* NaInAs2O7 (space group C2/c): DFT (r2SCAN) m_e* 0.40 mₑ
* BiSnBS4 (space group P21, No. 4): r2SCAN+rVV10 m_e* 0.55 mₑ
* C11H13Cl2N3OPt (space group P-1, No. 2): r2SCAN+rVV10 m_e* 6.20 mₑ
* CaAg5SbO6 (space group P-31c): DFT (r2SCAN) m_e* 0.43 mₑ
* FrAlPo2 (space group C2/c, No. 15): r2SCAN+rVV10 m_e* 0.44 mₑ
* TbMnO3 (space group Pnma): r2SCAN+U m_e* 1.50 mₑ
* CuMg(SeO4)2 (space group P21/c, No. 14): DFT (r2SCAN) m_e* 8.70 mₑ
* ZrNb(PO4)3 (space group R3c, No. 161): DFT (r2SCAN) m_e* 3.60 mₑ